First-principles data

Formula & Space group & Case & Theory & Remark & Formation energy from the elements [eV per atom] & experiment \\
\hline
Cs$_{3}$As$_{5}$O$_{9}$ & P31m & - & MACE-MPA-0 (machine-learned potential) & - & -1.59 & - \\
CaPd$_{2}$Ge$_{2}$ & I4/mmm & - & PBEsol & - & -0.74 & - \\
CoNiSi$_{2}$As$_{2}$ & R3m & - & PBEsol & doubtful: it includes the strain energy of another functional's geometry & -0.23 & - \\
Mg$_{2}$GeZnO$_{4}$ & P4/mmm & - & LDA & doubtful: it includes the strain energy of another functional's geometry & -2.05 & - \\
cubic PbTiO$_{3}$ & Pm$\bar{3}$m & started as Pm-3m & PBEsol & - & -2.38 & PbTiO3 (macedonite, P4mm): formation enthalpy -1198.7 kJ/mol (298.15 K) \\
Hg$_{8}$SSe$_{3}$Te$_{4}$ & C2/m & - & LDA & doubtful: it includes the strain energy of another functional's geometry & -0.09 & - \\
ZrNbMo$_{2}$N$_{4}$ & P2/m & - & PET-OMat-S (machine-learned potential) & - & -0.79 & - \\
La2LuAlO6 & C2/m & - & PBE+D3 & - & -3.37 & - \\
AuCuSn$_{2}$ & P3m1 & - & r2SCAN & doubtful: it includes the strain energy of another functional's geometry & -0.08 & - \\
LuTlSeTe & R3m & - & PBE & - & -1.15 & - \\
Cl$_{2}$NbP$_{2}$W & P-6m2 & - & PET-OMat-S (machine-learned potential) & doubtful: it includes the strain energy of another functional's geometry & -0.04 & - \\
KNiAs$_{3}$O$_{9}$ & P$\bar{6}$c2 & - & PBE+U & - & -1.70 & - \\